Calculated properties

Task: estimate the DFT-HSE06 result for Ba4C3F in Pm-3m, no. 221 (with the lattice vectors of Ba4O3F).
Answer: N(E) within ~0.2 eV of EF 0.981 states/eV per atom